Co5Pt3Pd2 intermetallic [P4/mmm], Fe on the Co site (Fe_Co) (next to 4 Co and 8 Pt), 20% Fe; PBEsol; density of states within about 0.4 eV of the Fermi level: 1.127 states/eV per atom; spin polarisation near the Fermi level: -61.24 %; net spin moment of the cell: 12.11 μB; largest spin moment on one atom: 2.862 μB
A15 Nb3Al [Pm-3n], Ni substituting for Al, 1 in 8; HSE06; density of states within about 0.4 eV of the Fermi level: 0.953 states/eV per atom
YZr2Ga9 intermetallic [P4/mmm]; r²SCAN+D3(BJ) (remark: doubtful); density of states within about 0.4 eV of the Fermi level: 0.353 states/eV per atom
Zr3Pd2Zn intermetallic [P4mm], Au on the Pd site (Au_Pd) (13-fold site), 1 in 8; r2SCAN; density of states within about 0.4 eV of the Fermi level: 0.721 states/eV per atom
CoNi7 intermetallic [P-6m2], neutral Co on the Ni site (Co_Ni) (site 3 of 3), 24-atom cell; r²SCAN+rVV10; density of states within about 0.4 eV of the Fermi level: 1.273 states/eV per atom; spin polarisation near the Fermi level: -78.31 %; net spin moment of the cell: 22.37 μB; largest spin moment on one atom: 2.057 μB
TiCu2 intermetallic [P63/mmc]; r²SCAN+D3(BJ); density of states within about 0.4 eV of the Fermi level: 0.747 states/eV per atom; spin polarisation near the Fermi level: 18.40 %; largest spin moment on one atom: 1.277 μB
V7PbAl4C4 (vanadium lead aluminum carbide) [Cm], far pair; HSE06; density of states within about 0.4 eV of the Fermi level: 0.405 states/eV per atom
Sr2PdGa3 [P-6m2], neutral Ga-on-Pd antisite, 24-atom cell; MGGAC; density of states within about 0.4 eV of the Fermi level: 0.543 states/eV per atom
CsCuAs [C2/m]; HSE12s; density of states within about 0.4 eV of the Fermi level: 0.406 states/eV per atom
CaCu2O3 (calcium copper oxide) [Pmmn], Ge on the O site (Ge_O) (3-fold site), 1 in 24; LDA; density of states within about 0.4 eV of the Fermi level: 0.267 states/eV per atom
Ti5GaSi2 (titanium gallium silicide) [I4/mcm], neutral Ga on the Ti site (Ga_Ti) (11-fold site), 32-atom cell; r2SCAN; density of states within about 0.4 eV of the Fermi level: 0.962 states/eV per atom
BaCuMnSe3 (barium copper manganese selenide) [Cmcm], neutral Mn on the Cu site (Mn_Cu), 36-atom cell; r2SCAN; density of states within about 0.4 eV of the Fermi level: 0.434 states/eV per atom; spin polarisation near the Fermi level: 80.68 %; net spin moment of the cell: 30 μB; largest spin moment on one atom: 4.296 μB
Pd2AuSi4 (palladium gold silicide) [R-3m], Al on the Si site (Al_Si) (7-fold site), 1 in 28; PBEsol; density of states within about 0.4 eV of the Fermi level: 0.314 states/eV per atom
CaTi2IrO8 (calcium titanium iridium oxide) [Cmmm], neutral Ir on the Ti site (Ir_Ti), 24-atom cell; PBEsol; density of states within about 0.4 eV of the Fermi level: 0.405 states/eV per atom
TiV5W2 intermetallic [I4/mmm]; rev-vdW-DF2; density of states within about 0.4 eV of the Fermi level: 1.411 states/eV per atom
Fe2Pt2PdNi3 intermetallic [P4mm], Li on the Ni site (Li_Ni) (next to 4 Fe, 6 Ni and 2 Pd), 1 in 12; PBEsol; density of states within about 0.4 eV of the Fermi level: 0.937 states/eV per atom; spin polarisation near the Fermi level: -56.10 %; net spin moment of the cell: 35.68 μB; largest spin moment on one atom: 3.125 μB
Sr4BiP2 [I-42d]; r2SCAN; density of states within about 0.4 eV of the Fermi level: 0.750 states/eV per atom
C14 TaCo2 [P63/mmc], Zn on the Co site (Zn_Co) (site 1 of 2), 1 in 24; HISS (remark: doubtful: the cells may be in different spin or electronic states, so their differences needn't come from the stated change); density of states within about 0.4 eV of the Fermi level: 0.342 states/eV per atom; spin polarisation near the Fermi level: 41.25 %; net spin moment of the cell: 47.21 μB; largest spin moment on one atom: 2.111 μB
RuCuAl4 intermetallic [I4/mmm], Ag on the Ru site (Ag_Ru), 1 in 4; OFR2; density of states within about 0.4 eV of the Fermi level: 0.402 states/eV per atom
NiAg11Sn4 [Pmm2], In substituting for Ag (site 1 of 7), 1 in 22; r²SCAN+SOC; density of states within about 0.4 eV of the Fermi level: 0.329 states/eV per atom
ordered Sn0.4Ge0.2Si0.4 [C2/m], As on the Ge site (As_Ge), 1 in 6; PBEsol; density of states within about 0.4 eV of the Fermi level: 0.292 states/eV per atom
Fe3Sn [P63/mmc], Si substituting for Sn, 1 in 6; HSE12s; density of states within about 0.4 eV of the Fermi level: 0.271 states/eV per atom; spin polarisation near the Fermi level: -30.88 %
Pt6CuAgZn intermetallic [Fmm2]; LDA; density of states within about 0.4 eV of the Fermi level: 0.898 states/eV per atom
Hf5In3 intermetallic [Cmmm], neutral vacant Hf site (Va_Hf) (site 1 of 3), 32-atom cell; TM; density of states within about 0.4 eV of the Fermi level: 0.819 states/eV per atom